DFT results

formula & symmetry & system & theory & result \\
\hline
PtAlCrSe4 & C2/m & - & r2SCAN+rVV10 & ρ 6.49 g/cm³; energy relative to competing phases 197 meV atom⁻¹; cohesion energy 4.08 eV atom⁻¹; density of states at the Fermi level 0.37 per eV per atom \\
ThFe2B2 & P6222 & - & r2SCAN & ρ 9.52 g/cm³; energy relative to competing phases 113 meV atom⁻¹; cohesion energy 5.76 eV atom⁻¹; density of states at the Fermi level 0.34 per eV per atom \\
MnGa2Si3 & Pmm2 & - & r2SCAN & ρ 4.36 g/cm³; energy relative to competing phases 64 meV atom⁻¹; cohesion energy 3.87 eV atom⁻¹; density of states at the Fermi level 0.22 per eV per atom \\
Mo2SiO6 & C2/m & - & r2SCAN & ρ 6.14 g/cm³; energy relative to competing phases 164 meV atom⁻¹; cohesion energy 5.91 eV atom⁻¹; density of states at the Fermi level 0.26 per eV per atom \\
LiAgF6 & R-3 & no spin & r2SCAN & ρ 3.99 g/cm³; cohesion energy 2.63 eV atom⁻¹ \\
Zn2SiAs4 & I41/amd & - & r2SCAN+rVV10 & ρ 5.00 g/cm³; cohesion energy 3.09 eV atom⁻¹; density of states at the Fermi level 0.149 per eV per atom \\
NiCoIr2O6 & Pmn21 & - & r2SCAN+U & ρ 9.57 g/cm³; energy relative to competing phases 144 meV atom⁻¹; density of states at the Fermi level 0.18 per eV per atom \\
ordered Sn0.6Ge0.4 & I41/amd & - & r2SCAN & ρ 5.54 g/cm³; energy relative to competing phases 42 meV atom⁻¹; cohesion energy 3.47 eV atom⁻¹; density of states at the Fermi level 0.02 per eV per atom \\